Q: What does hybrid DFT (HSE06) give for KF$_{2}$ [I4/mmm]?
A: The lowest optical phonon frequency at Γ (imaginary shown as negative) is -201.8 cm-1.

Q: What does rVV10 give for rhombohedral graphite (C) [R$\bar{3}$m]?
A: The lowest optical phonon frequency at Γ (imaginary shown as negative) is 860.2 cm-1.